{"compound": "CrFeO4Zn", "space_group": "Imma", "method": "r2SCAN+U", "dE_g/dP [meV/GPa]": -11.3, "calculated volumetric deformation potential of the energy gap [eV]": 2.15, "calculated hydrostatic deformation potential of the lowest direct gap (dE/d ln V) [eV]": 2.26, "slope of ln(magnetic moment) vs. ln(volume)": 0.16, "inverse volume compressibility [GPa]": 191}
{"compound": "Bi2MnGeS6", "space_group": "R3", "method": "r2SCAN meta-GGA", "dE_g/dP [meV/GPa]": -57.4, "calculated volumetric deformation potential of the energy gap [eV]": 2.98, "calculated hydrostatic deformation potential of the lowest direct gap (dE/d ln V) [eV]": 0.65, "slope of ln(magnetic moment) vs. ln(volume)": 0.22, "inverse volume compressibility [GPa]": 51.8}
{"compound": "B3Be4CsO9", "space_group": "Pnma", "method": "r2SCAN meta-GGA", "dE_g/dP [meV/GPa]": 84.3, "calculated volumetric deformation potential of the energy gap [eV]": -6.23, "calculated hydrostatic deformation potential of the lowest direct gap (dE/d ln V) [eV]": -6.63, "inverse volume compressibility [GPa]": 73.9}
{"compound": "Dy3GaS6", "space_group": "Cmc21", "method": "r2SCAN meta-GGA", "remark": "4f levels left out", "dE_g/dP [meV/GPa]": -34.8, "calculated volumetric deformation potential of the energy gap [eV]": 2.47, "calculated hydrostatic deformation potential of the lowest direct gap (dE/d ln V) [eV]": 2.43, "inverse volume compressibility [GPa]": 71.0}
{"compound": "BrClGa", "space_group": "C2/m", "method": "r2SCAN+rVV10", "dE_g/dP [meV/GPa]": -58.1, "calculated volumetric deformation potential of the energy gap [eV]": 0.66, "calculated hydrostatic deformation potential of the lowest direct gap (dE/d ln V) [eV]": 1.00, "inverse volume compressibility [GPa]": 11.3}
{"compound": "CrErO4", "space_group": "I4122", "method": "r2SCAN+U", "remark": "4f levels left out; 4f moments left out", "dE_g/dP [meV/GPa]": 1.6, "calculated volumetric deformation potential of the energy gap [eV]": -0.23, "calculated hydrostatic deformation potential of the lowest direct gap (dE/d ln V) [eV]": 0.18, "slope of ln(magnetic moment) vs. ln(volume)": 0.40, "inverse volume compressibility [GPa]": 146}
{"compound": "CdCsTbTe3", "space_group": "Cmcm", "method": "r2SCAN+rVV10", "remark": "4f levels left out", "dE_g/dP [meV/GPa]": -101, "calculated volumetric deformation potential of the energy gap [eV]": 2.10, "calculated hydrostatic deformation potential of the lowest direct gap (dE/d ln V) [eV]": 1.02, "inverse volume compressibility [GPa]": 20.8}
{"compound": "Fe2GeO4", "space_group": "I41/a", "method": "r2SCAN+U", "dE_g/dP [meV/GPa]": 15.3, "calculated volumetric deformation potential of the energy gap [eV]": -2.85, "calculated hydrostatic deformation potential of the lowest direct gap (dE/d ln V) [eV]": -2.89, "slope of ln(magnetic moment) vs. ln(volume)": 0.06, "inverse volume compressibility [GPa]": 187, "measured": "Fe2GeO4 (Fd-3m): bulk modulus 196 GPa"}
{"compound": "BiCaPSr2", "space_group": "P4/mmm", "method": "r2SCAN+rVV10", "dE_g/dP [meV/GPa]": 50.7, "calculated volumetric deformation potential of the energy gap [eV]": -1.83, "calculated hydrostatic deformation potential of the lowest direct gap (dE/d ln V) [eV]": -1.83, "inverse volume compressibility [GPa]": 36.1}
{"compound": "PS3Zr3", "space_group": "I4132", "method": "r2SCAN meta-GGA", "dE_g/dP [meV/GPa]": -11.4, "calculated volumetric deformation potential of the energy gap [eV]": 0.97, "calculated hydrostatic deformation potential of the lowest direct gap (dE/d ln V) [eV]": 0.51, "inverse volume compressibility [GPa]": 85.2}
{"compound": "double perovskite Ca2InO6Os", "method": "r2SCAN meta-GGA", "dE_g/dP [meV/GPa]": 3.1, "calculated volumetric deformation potential of the energy gap [eV]": -0.52, "calculated hydrostatic deformation potential of the lowest direct gap (dE/d ln V) [eV]": -0.54, "slope of ln(magnetic moment) vs. ln(volume)": 0.06, "inverse volume compressibility [GPa]": 166}
{"compound": "F3MgTl", "space_group": "Pm-3m", "method": "r2SCAN meta-GGA", "dE_g/dP [meV/GPa]": -18.5, "calculated volumetric deformation potential of the energy gap [eV]": 1.49, "calculated hydrostatic deformation potential of the lowest direct gap (dE/d ln V) [eV]": 0.97, "inverse volume compressibility [GPa]": 80.4}
{"compound": "ZnMn2O4", "space_group": "Cm", "method": "r2SCAN+U", "dE_g/dP [meV/GPa]": 2.6, "calculated volumetric deformation potential of the energy gap [eV]": -0.45, "calculated hydrostatic deformation potential of the lowest direct gap (dE/d ln V) [eV]": 0.16, "slope of ln(magnetic moment) vs. ln(volume)": 0.25, "inverse volume compressibility [GPa]": 171, "measured": "ZnMn2O4 (I41/amd): bulk modulus 197 GPa"}
{"compound": "BaO8P2Th", "space_group": "C2/c", "method": "r2SCAN meta-GGA", "dE_g/dP [meV/GPa]": 38.4, "calculated volumetric deformation potential of the energy gap [eV]": -2.84, "calculated hydrostatic deformation potential of the lowest direct gap (dE/d ln V) [eV]": -2.79, "inverse volume compressibility [GPa]": 74.0}
{"compound": "Ca2HgSn", "space_group": "Fm-3m", "method": "r2SCAN meta-GGA", "dE_g/dP [meV/GPa]": -65.9, "calculated volumetric deformation potential of the energy gap [eV]": 2.63, "calculated hydrostatic deformation potential of the lowest direct gap (dE/d ln V) [eV]": 2.57, "inverse volume compressibility [GPa]": 40.0}
{"compound": "Ba3Ga3O14Si2Ta", "space_group": "P321", "method": "r2SCAN meta-GGA", "dE_g/dP [meV/GPa]": 48.7, "calculated volumetric deformation potential of the energy gap [eV]": -4.90, "calculated hydrostatic deformation potential of the lowest direct gap (dE/d ln V) [eV]": -4.92, "inverse volume compressibility [GPa]": 101}
{"compound": "C11H10ClCuN3O2", "space_group": "P-1", "method": "r2SCAN+rVV10", "dE_g/dP [meV/GPa]": 18.4, "calculated volumetric deformation potential of the energy gap [eV]": -0.27, "calculated hydrostatic deformation potential of the lowest direct gap (dE/d ln V) [eV]": -0.24, "inverse volume compressibility [GPa]": 14.9}
{"compound": "C5H18N2O21Se6V3", "space_group": "P1", "method": "r2SCAN+U+rVV10", "dE_g/dP [meV/GPa]": -16.5, "calculated volumetric deformation potential of the energy gap [eV]": 0.53, "calculated hydrostatic deformation potential of the lowest direct gap (dE/d ln V) [eV]": 0.56, "slope of ln(magnetic moment) vs. ln(volume)": 0.13, "inverse volume compressibility [GPa]": 32.0}
{"compound": "C12H7BrN2O2S", "space_group": "P-1", "method": "r2SCAN+rVV10", "dE_g/dP [meV/GPa]": -70.4, "calculated volumetric deformation potential of the energy gap [eV]": 0.90, "calculated hydrostatic deformation potential of the lowest direct gap (dE/d ln V) [eV]": 0.94, "inverse volume compressibility [GPa]": 12.8}
{"compound": "HfO6SnSr2", "space_group": "P21/c", "method": "r2SCAN meta-GGA", "dE_g/dP [meV/GPa]": 66.5, "calculated volumetric deformation potential of the energy gap [eV]": -11.1, "calculated hydrostatic deformation potential of the lowest direct gap (dE/d ln V) [eV]": -11.6, "inverse volume compressibility [GPa]": 167}
{"compound": "AlBa2MoO6", "space_group": "I4/mmm", "method": "r2SCAN+U", "dE_g/dP [meV/GPa]": -10.5, "calculated volumetric deformation potential of the energy gap [eV]": 1.80, "calculated hydrostatic deformation potential of the lowest direct gap (dE/d ln V) [eV]": 1.80, "slope of ln(magnetic moment) vs. ln(volume)": 0.39, "inverse volume compressibility [GPa]": 171}
{"compound": "GeO6Pd2", "space_group": "C2/m", "method": "r2SCAN+rVV10", "dE_g/dP [meV/GPa]": -13.5, "calculated volumetric deformation potential of the energy gap [eV]": 0.69, "calculated hydrostatic deformation potential of the lowest direct gap (dE/d ln V) [eV]": 0.61, "inverse volume compressibility [GPa]": 50.9}
{"compound": "Cu4Dy4K2Se9", "space_group": "C2/m", "method": "r2SCAN meta-GGA", "remark": "4f levels left out", "dE_g/dP [meV/GPa]": -47.6, "calculated volumetric deformation potential of the energy gap [eV]": 2.42, "calculated hydrostatic deformation potential of the lowest direct gap (dE/d ln V) [eV]": 1.86, "inverse volume compressibility [GPa]": 50.7}
{"compound": "CaSb2Te4", "space_group": "R-3m", "method": "r2SCAN+rVV10", "dE_g/dP [meV/GPa]": -128, "calculated volumetric deformation potential of the energy gap [eV]": 3.87, "calculated hydrostatic deformation potential of the lowest direct gap (dE/d ln V) [eV]": 3.87, "inverse volume compressibility [GPa]": 30.3}